DFT results

AMSET without the carriers' screening of phonons (r²SCAN's bands fitted to HSE06's, with spin-orbit coupling) predicts that ternary skutterudite Rh2Ge3Se3 (R-3) has an AMSET-calculated hole mobility μh at 600 K of 172 cm²/(V s), a p-type PF_max (AMSET, 600 K) of 11.8 μW/(cm K²), an AMSET thermopower at 600 K for 10¹⁹ cm⁻³ hole doping of 214 μV/K, a ZT_max (p-type, T = 600 K, κph assumed) of 0.48, an AMSET-calculated p-type mobility at 600 K along the axis with the second-highest mobility of 164 cm²/(V s) and a hole POP scattering rate at 600 K (undoped crystal) of 36.8 per ps. HSE06 predicts that BaCa3N4Si (I41/a) has a formation energy from the elements of -0.98 eV atom⁻¹. r²SCAN predicts that Co2Ge2La2N (C2/m) has a bulk modulus B of 94 GPa. MPB, on r²SCAN with the gap of HSE06 predicts that cubic boron arsenide has a minimum pitch between two waveguides at 1310 nm of 1087 nm.